Compound; Symmetry; Theory; Bulk modulus [GPa]; experiment
BaSrTl2I6; R3; DFT-PBEsol; 15; -
SnP2O6F2; P-3, no. 147; SevenNet-l3i5+D3(BJ) (machine-learned potential); 22; -
Sc2TiZn3; P4/mmm, no. 123; PET-MAD-S 1.6 (machine-learned potential); 81; -
Cs3K2LiBi2; R-3m, no. 166; DFT-PBEsol; 11; -
TaTi2Mo5; P42/mmc; EAM (force field); 209; -
BaSrSe2O8; R-3, no. 148; SevenNet-0 (machine-learned potential); 38; -
Cs2K3NaI6; Cm, no. 8; MACE-MPA-0 (machine-learned potential); 11; -
AuCuIn4; P4/mmm, no. 123; DFT-PBEsol; 70; -
Al4Ga2AsP5; P1, no. 1; PET-MAD-S 1.6+D3(BJ) (machine-learned potential); 81; -
ZrFeRhGa; F-43m, no. 216; DFT-PBEsol; 199; -
ScCl2Br; C2/m, no. 12; r2SCAN+D3(BJ); 17; -
SrMn2C2; I4/mmm, no. 139; SevenNet-l3i5 (machine-learned potential); 107; -
B1 lead telluride; -; PET-OMat-S (machine-learned potential); 37; bulk modulus 41.3 GPa (cubic, from elastic constants)
Mn3Cr5Co; Imm2; MACE-MPA-0 (machine-learned potential); 121; -
CsNaCuP; P21/m; MACE-MPA-0 (machine-learned potential); 21; -
Pd2AuCu2; Cmcm, no. 63; DFT-r2SCAN; 169; -